According to GGA-PBEsol, PtPd3 (P-6m2) has a density of states within about 0.2 eV of the Fermi energy of 2.028 states/eV per atom, an avg. Fermi velocity vF of 2.569 10⁵ m/s, a direction-averaged Drude plasma frequency of 5.888 eV, an ωp (basal plane) of 6.526 eV, a bare c-axis plasma frequency ωp,c of 4.343 eV and a ⟨ρλ⟩ (orientational average) of 4.854 10⁻¹⁶ Ω m².